{"formula": "(110) NbCoNiAl surface", "sg": "F4̄3m", "case": "4.2 Å slab", "xc": "r²SCAN", "work function [eV]": 4.50}
{"formula": "Co₂AlSi₂", "sg": "P3̄m1", "case": "substitutional magnesium impurity at the cobalt site, substitution level 1/12", "xc": "GGA-PBEsol", "electronic density of states near the Fermi level (within about 0.4 eV) [states/eV per atom]": 0.277}